Calculated properties

With r2SCAN, we obtain for CuRh₃ in P4/mmm (on the lattice of IrRh3) a calculated electronic band gap of 0.00 eV.

With HSE06, we obtain for TaV₂Ru₃Co₃Pt₃ in P1̄ a calculated electronic band gap of 0.00 eV.

With PBEsol, we obtain for HfV₃N₄ in Pmm2 a mean density of states in a window of roughly ±0.2 eV centred on EF of 0.529 states/eV per atom, a GH of 184.8 GPa, a Young's modulus E in the Hill approximation of 465.0 GPa, a Poisson's ratio (Hill) of 0.258, a longitudinal acoustic velocity (polycrystalline average) of 8.018 km/s and an aggregate shear-wave velocity VS of 4.580 km/s.

With PBEsol, we obtain for TaW₂S₄ in C2/m a frequency of the lowest Γ-point optical mode (negative values denote imaginary frequencies) of 122.9 cm^-1.

Calculations on ferroelectric lithium metaniobate in R3c (+1% biaxial strain in the (11-20) plane) with PET-OMat-S (machine-learned potential) yield a frequency of the lowest Γ-point optical mode (negative values denote imaginary frequencies) of 143.6 cm^-1.

With HSE06, we obtain for La₂Ag₂O₅ in C2/m (-3% biaxial strain in the (100) plane) a calculated electronic band gap of 0.00 eV.

Calculations on VTaNbIr in F4̄3m with PET-OMAD-S (machine-learned potential) yield a frequency of the lowest Γ-point optical mode (negative values denote imaginary frequencies) of 148.4 cm^-1.

Calculations on In₂GaNSb₂ in P3m1 with r2SCAN+SOC yield a mean atomic volume of 26.0 Å^3/atom.